Computed values

According to HSE06 on r²SCAN geometries, an O atom (bonded to 2 In and 1 Ga; 3.98 Å from the defect) at interstitial H (charge +1; as a hydroxyl; nearest metals Ga at 2.4 Å, Ga at 2.6 Å, In at 2.7 Å, In at 2.8 Å and In at 2.8 Å) in am-InGaZnO4 (remark: such values missed their lab check; a learned potential made the glass) has a nuclear quadrupole coupling constant C_Q of ¹⁷O of 3.73 MHz.